Calculated properties

* Au1 Cs1 O2 (Cmcm): HSE06 calculated band gap 3.32 eV